DFT-r2SCAN run on MnGe2 (No. 140) finished: mean atomic volume = 15.2 Å^3/atom